Within HSE06 + SOC, holes in As$_3$Be$_2$PSi$_2$ in C2 is found to have a Seebeck coefficient at 600 K and a carrier concentration of 1e+18 cm⁻³ of 575 μV/K, a Seebeck coefficient at 600 K and a carrier concentration of 1e+19 cm⁻³ of 380 μV/K, a Seebeck coefficient at 600 K and a carrier concentration of 1e+20 cm⁻³ of 202 μV/K and a Seebeck coefficient at 600 K and a carrier concentration of 1e+21 cm⁻³ of 78 μV/K.
Holes in Ba$_2$P$_2$S$_6$ in P2$_1$/c was studied in HSE06 + SOC, where its Seebeck coefficient at 600 K and a carrier concentration of 1e+18 cm⁻³ equals 770 μV/K, its Seebeck coefficient at 600 K and a carrier concentration of 1e+19 cm⁻³ equals 572 μV/K, its Seebeck coefficient at 600 K and a carrier concentration of 1e+20 cm⁻³ equals 374 μV/K and its Seebeck coefficient at 600 K and a carrier concentration of 1e+21 cm⁻³ equals 178 μV/K.
Holes in Ba$_2$Nb$_2$O$_7$ in C2/m was studied in r2SCAN + SOC, where its Seebeck coefficient at 600 K and a carrier concentration of 1e+18 cm⁻³ equals 771 μV/K, its Seebeck coefficient at 600 K and a carrier concentration of 1e+19 cm⁻³ equals 572 μV/K, its Seebeck coefficient at 600 K and a carrier concentration of 1e+20 cm⁻³ equals 375 μV/K and its Seebeck coefficient at 600 K and a carrier concentration of 1e+21 cm⁻³ equals 182 μV/K.
Within r2SCAN + SOC, holes in CsS$_2$Tm in R$\bar{3}$m is found to have a Seebeck coefficient at 600 K and a carrier concentration of 1e+18 cm⁻³ of 656 μV/K, a Seebeck coefficient at 600 K and a carrier concentration of 1e+19 cm⁻³ of 459 μV/K, a Seebeck coefficient at 600 K and a carrier concentration of 1e+20 cm⁻³ of 271 μV/K and a Seebeck coefficient at 600 K and a carrier concentration of 1e+21 cm⁻³ of 131 μV/K.
Free carriers (electrons) in hexagonal BaO$_3$Ti in P6$_3$/mmc was studied in r2SCAN + SOC, where its Seebeck coefficient at 600 K and a carrier concentration of 1e+18 cm⁻³ equals -584 μV/K, its Seebeck coefficient at 600 K and a carrier concentration of 1e+19 cm⁻³ equals -388 μV/K, its Seebeck coefficient at 600 K and a carrier concentration of 1e+20 cm⁻³ equals -215 μV/K and its Seebeck coefficient at 600 K and a carrier concentration of 1e+21 cm⁻³ equals -140 μV/K.
Within HSE06 + SOC, holes in CaHK$_3$O$_8$P$_2$ in C2/m is found to have a Seebeck coefficient at 600 K and a carrier concentration of 1e+18 cm⁻³ of 781 μV/K, a Seebeck coefficient at 600 K and a carrier concentration of 1e+19 cm⁻³ of 582 μV/K, a Seebeck coefficient at 600 K and a carrier concentration of 1e+20 cm⁻³ of 386 μV/K and a Seebeck coefficient at 600 K and a carrier concentration of 1e+21 cm⁻³ of 201 μV/K.
Within HSE06 + SOC, electrons in Tl2SiSe3 in P-1 is found to have a Seebeck coefficient at 600 K and a carrier concentration of 1e+18 cm⁻³ of -663 μV/K, a Seebeck coefficient at 600 K and a carrier concentration of 1e+19 cm⁻³ of -465 μV/K, a Seebeck coefficient at 600 K and a carrier concentration of 1e+20 cm⁻³ of -272 μV/K and a Seebeck coefficient at 600 K and a carrier concentration of 1e+21 cm⁻³ of -98 μV/K.
Free carriers (electrons) in Ca$_2$Nb$_2$O$_7$ in C2/m was studied in r2SCAN + SOC, where its Seebeck coefficient at 600 K and a carrier concentration of 1e+18 cm⁻³ equals -782 μV/K, its Seebeck coefficient at 600 K and a carrier concentration of 1e+19 cm⁻³ equals -583 μV/K, its Seebeck coefficient at 600 K and a carrier concentration of 1e+20 cm⁻³ equals -385 μV/K and its Seebeck coefficient at 600 K and a carrier concentration of 1e+21 cm⁻³ equals -183 μV/K.
Electrons in ZrGeF6 in P2/c was studied in r2SCAN + SOC (remark: The electrons are so heavy that they may hop rather than move in bands, which the calculation assumes), where its Seebeck coefficient at 600 K and a carrier concentration of 1e+18 cm⁻³ equals -788 μV/K, its Seebeck coefficient at 600 K and a carrier concentration of 1e+19 cm⁻³ equals -589 μV/K, its Seebeck coefficient at 600 K and a carrier concentration of 1e+20 cm⁻³ equals -391 μV/K and its Seebeck coefficient at 600 K and a carrier concentration of 1e+21 cm⁻³ equals -191 μV/K.
Free carriers (electrons) in C$_2$MgNa$_2$O$_6$ in R$\bar{3}$ was studied in r2SCAN + SOC, where its Seebeck coefficient at 600 K and a carrier concentration of 1e+18 cm⁻³ equals -616 μV/K, its Seebeck coefficient at 600 K and a carrier concentration of 1e+19 cm⁻³ equals -418 μV/K, its Seebeck coefficient at 600 K and a carrier concentration of 1e+20 cm⁻³ equals -227 μV/K and its Seebeck coefficient at 600 K and a carrier concentration of 1e+21 cm⁻³ equals -79 μV/K.
Within r2SCAN + SOC, free carriers (electrons) in wolframite-type GaNbO$_4$ is found to have a Seebeck coefficient at 600 K and a carrier concentration of 1e+18 cm⁻³ of -724 μV/K, a Seebeck coefficient at 600 K and a carrier concentration of 1e+19 cm⁻³ of -526 μV/K, a Seebeck coefficient at 600 K and a carrier concentration of 1e+20 cm⁻³ of -333 μV/K and a Seebeck coefficient at 600 K and a carrier concentration of 1e+21 cm⁻³ of -164 μV/K.
Within HSE06, free carriers (electrons) in ClH$_2$O$_2$Sm in Pnma is found to have a Seebeck coefficient at 600 K and a carrier concentration of 1e+18 cm⁻³ of -579 μV/K, a Seebeck coefficient at 600 K and a carrier concentration of 1e+19 cm⁻³ of -382 μV/K, a Seebeck coefficient at 600 K and a carrier concentration of 1e+20 cm⁻³ of -196 μV/K and a Seebeck coefficient at 600 K and a carrier concentration of 1e+21 cm⁻³ of -64 μV/K.
Free carriers (electrons) in O$_4$Y$_2$ in C2/m was studied in r2SCAN + SOC, where its Seebeck coefficient at 600 K and a carrier concentration of 1e+18 cm⁻³ equals -756 μV/K, its Seebeck coefficient at 600 K and a carrier concentration of 1e+19 cm⁻³ equals -558 μV/K, its Seebeck coefficient at 600 K and a carrier concentration of 1e+20 cm⁻³ equals -363 μV/K and its Seebeck coefficient at 600 K and a carrier concentration of 1e+21 cm⁻³ equals -187 μV/K.
Free carriers (electrons) in Bi$_2$MgTe$_4$ in R$\bar{3}$m was studied in r2SCAN + SOC (remark: The undoped crystal's own electrons and holes change the coefficient by 10 μV/K or more up to 10¹⁸ per cm³ at 300 K, up to 10¹⁹ at 600 K and up to 10¹⁹ at 900 K, and the second set's often at heavier doping and lower temperature too. Those values hang on the gap, and on giving electrons and holes the same relaxation time. r2SCAN usually makes a gap too narrow. HSE06 gives these bands a gap of 0.16 eV), where its Seebeck coefficient at 600 K and a carrier concentration of 1e+18 cm⁻³ equals -104 μV/K, its Seebeck coefficient at 600 K and a carrier concentration of 1e+19 cm⁻³ equals -157 μV/K and its Seebeck coefficient at 600 K and a carrier concentration of 1e+20 cm⁻³ equals -97 μV/K.
Within r2SCAN + SOC, free carriers (electrons) in ordered In$_{0.25}$Ga$_{0.75}$As in P$\bar{4}$3m (remark: The undoped crystal's own electrons and holes change the coefficient by 10 μV/K or more up to 10¹⁸ per cm³ at 900 K, and the second set's often at heavier doping and lower temperature too. Those values hang on the gap, and on giving electrons and holes the same relaxation time. r2SCAN usually makes a gap too narrow. HSE06 gives these bands a gap of 0.89 eV) is found to have a Seebeck coefficient at 600 K and a carrier concentration of 1e+18 cm⁻³ of -206 μV/K and a Seebeck coefficient at 600 K and a carrier concentration of 1e+19 cm⁻³ of -82 μV/K.
Free carriers (electrons) in rhombohedral FOY was studied in HSE06 + SOC, where its Seebeck coefficient at 600 K and a carrier concentration of 1e+18 cm⁻³ equals -720 μV/K, its Seebeck coefficient at 600 K and a carrier concentration of 1e+19 cm⁻³ equals -522 μV/K, its Seebeck coefficient at 600 K and a carrier concentration of 1e+20 cm⁻³ equals -323 μV/K and its Seebeck coefficient at 600 K and a carrier concentration of 1e+21 cm⁻³ equals -128 μV/K.
Within HSE06 + SOC, free carriers (electrons) in C$_4$H$_8$Li$_2$O$_8$ in P$\bar{1}$ is found to have a Seebeck coefficient at 600 K and a carrier concentration of 1e+18 cm⁻³ of -721 μV/K, a Seebeck coefficient at 600 K and a carrier concentration of 1e+19 cm⁻³ of -523 μV/K, a Seebeck coefficient at 600 K and a carrier concentration of 1e+20 cm⁻³ of -324 μV/K and a Seebeck coefficient at 600 K and a carrier concentration of 1e+21 cm⁻³ of -117 μV/K.
Holes in Cs$_2$Te$_2$ in Pbam was studied in r2SCAN + SOC (remark: The undoped crystal's own electrons and holes change the coefficient by 10 μV/K or more up to 10¹⁸ per cm³ at 900 K, and the second set's often at heavier doping and lower temperature too. Those values hang on the gap, and on giving electrons and holes the same relaxation time. r2SCAN usually makes a gap too narrow. HSE06 gives these bands a gap of 1.74 eV), where its Seebeck coefficient at 600 K and a carrier concentration of 1e+18 cm⁻³ equals 651 μV/K, its Seebeck coefficient at 600 K and a carrier concentration of 1e+19 cm⁻³ equals 454 μV/K, its Seebeck coefficient at 600 K and a carrier concentration of 1e+20 cm⁻³ equals 268 μV/K and its Seebeck coefficient at 600 K and a carrier concentration of 1e+21 cm⁻³ equals 132 μV/K.
Holes in Bi2S3 in R-3c was studied in HSE06 + SOC, where its Seebeck coefficient at 600 K and a carrier concentration of 1e+18 cm⁻³ equals 496 μV/K, its Seebeck coefficient at 600 K and a carrier concentration of 1e+19 cm⁻³ equals 300 μV/K and its Seebeck coefficient at 600 K and a carrier concentration of 1e+20 cm⁻³ equals 120 μV/K.
Free carriers (electrons) in AsInS$_4$ in I$\bar{4}$ was studied in r2SCAN + SOC, where its Seebeck coefficient at 600 K and a carrier concentration of 1e+18 cm⁻³ equals -566 μV/K, its Seebeck coefficient at 600 K and a carrier concentration of 1e+19 cm⁻³ equals -369 μV/K, its Seebeck coefficient at 600 K and a carrier concentration of 1e+20 cm⁻³ equals -184 μV/K and its Seebeck coefficient at 600 K and a carrier concentration of 1e+21 cm⁻³ equals -69 μV/K.
Free carriers (electrons) in AgAsGa$_2$Se$_2$ in I$\bar{4}$m2 was studied in HSE06 + SOC, where its Seebeck coefficient at 600 K and a carrier concentration of 1e+18 cm⁻³ equals -297 μV/K and its Seebeck coefficient at 600 K and a carrier concentration of 1e+19 cm⁻³ equals -128 μV/K.
Holes in B$_2$CaIr$_2$ in Fddd was studied in HSE06 + SOC, where its Seebeck coefficient at 600 K and a carrier concentration of 1e+18 cm⁻³ equals 13 μV/K, its Seebeck coefficient at 600 K and a carrier concentration of 1e+19 cm⁻³ equals 13 μV/K, its Seebeck coefficient at 600 K and a carrier concentration of 1e+20 cm⁻³ equals 14 μV/K and its Seebeck coefficient at 600 K and a carrier concentration of 1e+21 cm⁻³ equals 26 μV/K.
Holes in γ-O$_6$Sr$_3$W was studied in HSE06 (remark: The holes are so heavy that they may hop rather than move in bands, which the calculation assumes), where its Seebeck coefficient at 600 K and a carrier concentration of 1e+18 cm⁻³ equals 787 μV/K, its Seebeck coefficient at 600 K and a carrier concentration of 1e+19 cm⁻³ equals 588 μV/K, its Seebeck coefficient at 600 K and a carrier concentration of 1e+20 cm⁻³ equals 390 μV/K and its Seebeck coefficient at 600 K and a carrier concentration of 1e+21 cm⁻³ equals 193 μV/K.
Within HSE06 + SOC, free carriers (electrons) in AuO$_2$Y in R$\bar{3}$m is found to have a Seebeck coefficient at 600 K and a carrier concentration of 1e+18 cm⁻³ of -589 μV/K, a Seebeck coefficient at 600 K and a carrier concentration of 1e+19 cm⁻³ of -391 μV/K, a Seebeck coefficient at 600 K and a carrier concentration of 1e+20 cm⁻³ of -202 μV/K and a Seebeck coefficient at 600 K and a carrier concentration of 1e+21 cm⁻³ of -64 μV/K.
Within HSE06 + SOC, free carriers (electrons) in chalcopyrite As$_2$CdSn is found to have a Seebeck coefficient at 600 K and a carrier concentration of 1e+18 cm⁻³ of -159 μV/K and a Seebeck coefficient at 600 K and a carrier concentration of 1e+19 cm⁻³ of -66 μV/K.
Free carriers (electrons) in B$_8$Bi$_2$O$_{15}$ in P$\bar{1}$ was studied in r2SCAN + SOC (remark: The electrons are so heavy that they may hop rather than move in bands, which the calculation assumes), where its Seebeck coefficient at 600 K and a carrier concentration of 1e+18 cm⁻³ equals -749 μV/K, its Seebeck coefficient at 600 K and a carrier concentration of 1e+19 cm⁻³ equals -551 μV/K, its Seebeck coefficient at 600 K and a carrier concentration of 1e+20 cm⁻³ equals -352 μV/K and its Seebeck coefficient at 600 K and a carrier concentration of 1e+21 cm⁻³ equals -152 μV/K.
Within HSE06 + SOC, electrons in CdIn2GeAs4 in I-42m is found to have a Seebeck coefficient at 600 K and a carrier concentration of 1e+18 cm⁻³ of -184 μV/K and a Seebeck coefficient at 600 K and a carrier concentration of 1e+19 cm⁻³ of -69 μV/K.
Holes in Na5Hf2F13 in C2/m was studied in HSE06 + SOC (remark: The holes are so heavy that they may hop rather than move in bands, which the calculation assumes), where its Seebeck coefficient at 600 K and a carrier concentration of 1e+18 cm⁻³ equals 823 μV/K, its Seebeck coefficient at 600 K and a carrier concentration of 1e+19 cm⁻³ equals 624 μV/K, its Seebeck coefficient at 600 K and a carrier concentration of 1e+20 cm⁻³ equals 426 μV/K and its Seebeck coefficient at 600 K and a carrier concentration of 1e+21 cm⁻³ equals 225 μV/K.
Holes in Zr3N4 in Fd-3m was studied in HSE06 + SOC, where its Seebeck coefficient at 600 K and a carrier concentration of 1e+18 cm⁻³ equals 717 μV/K, its Seebeck coefficient at 600 K and a carrier concentration of 1e+19 cm⁻³ equals 519 μV/K, its Seebeck coefficient at 600 K and a carrier concentration of 1e+20 cm⁻³ equals 324 μV/K and its Seebeck coefficient at 600 K and a carrier concentration of 1e+21 cm⁻³ equals 150 μV/K.
Holes in NH$_4$NaPO$_3$F·H$_2$O in Pc was studied in HSE06 + SOC (remark: The holes are so heavy that they may hop rather than move in bands, which the calculation assumes), where its Seebeck coefficient at 600 K and a carrier concentration of 1e+18 cm⁻³ equals 814 μV/K, its Seebeck coefficient at 600 K and a carrier concentration of 1e+19 cm⁻³ equals 615 μV/K, its Seebeck coefficient at 600 K and a carrier concentration of 1e+20 cm⁻³ equals 416 μV/K and its Seebeck coefficient at 600 K and a carrier concentration of 1e+21 cm⁻³ equals 214 μV/K.
Within r2SCAN + SOC, holes in SbSeTe in C2/m (remark: The undoped crystal's own electrons and holes change the coefficient by 10 μV/K or more up to 10¹⁹ per cm³ at 300 K, up to 10²⁰ at 600 K and up to 10²⁰ at 900 K, and the second set's often at heavier doping and lower temperature too. Those values, of which some even have their sign reversed, hang on the overlap, and on giving electrons and holes the same relaxation time. r2SCAN can close a real gap. HSE06 gives these bands a gap of 0.21 eV) is found to have a Seebeck coefficient at 600 K and a carrier concentration of 1e+18 cm⁻³ of 8 μV/K, a Seebeck coefficient at 600 K and a carrier concentration of 1e+19 cm⁻³ of 32 μV/K, a Seebeck coefficient at 600 K and a carrier concentration of 1e+20 cm⁻³ of 173 μV/K and a Seebeck coefficient at 600 K and a carrier concentration of 1e+21 cm⁻³ of 113 μV/K.
Within HSE06 + SOC, free carriers (electrons) in BaS$_2$Sn in P2$_1$/c is found to have a Seebeck coefficient at 600 K and a carrier concentration of 1e+18 cm⁻³ of -625 μV/K, a Seebeck coefficient at 600 K and a carrier concentration of 1e+19 cm⁻³ of -427 μV/K, a Seebeck coefficient at 600 K and a carrier concentration of 1e+20 cm⁻³ of -237 μV/K and a Seebeck coefficient at 600 K and a carrier concentration of 1e+21 cm⁻³ of -80 μV/K.